Calculated properties

Q: What does r²SCAN with HSE06 band edges give for a ruthenium-on-zinc substitution (RuZn) in Zn4SeS3 [#215] (ordered alloy) (remark: such peaks were too low in GaN)?
A: The luminescence band maximum for radiative capture of an electron by the defect with charge +1 is 1.41 eV.

Q: What does r²SCAN with HSE06 band edges give for a tungsten-on-indium substitution (WIn) in indium aluminum arsenide (InAl3As4) [#215] (ordered alloy) (remark: such peaks were too low in GaN)?
A: The emission peak energy for radiative hole capture in charge state 0 is 1.20 eV.

Task: estimate the r²SCAN+rVV10 with HSE06 band edges result for Sn on S's site in stibnite Sb2S3 [Pnma] (on the 4c site with 3 Sb neighbours at a mean 2.75 Å) (remark: such peaks were too low in GaN).
Answer: emission peak energy for radiative hole capture in charge state +1 0.42 eV

Task: estimate the r²SCAN+rVV10 with HSE06 band edges result for a silicon-on-magnesium substitution (SiMg) in magnesium cadmium telluride (Mg3CdTe4) [#215] (ordered alloy) (remark: such peaks were too low in GaN).
Answer: emission peak energy for radiative hole capture in charge state 0 1.20 eV

Q: What does r²SCAN with HSE06 band edges give for an interstitial palladium atom (Pd_{i}) in gallium aluminum nitride (GaAl7N8) [#8] (ordered alloy) (remark: a lower state may be missing; not converged with the cell's size; such peaks were too low in GaN)?
A: The luminescence band maximum for radiative capture of an electron by the defect with charge +1 is 2.57 eV.

Task: estimate the r²SCAN with HSE06 band edges result for Ir on Al's site in zinc-blende AlP [F-43m] (remark: such peaks were too low in GaN).
Answer: luminescence band maximum for radiative capture of an electron by the defect with charge +1 0.87 eV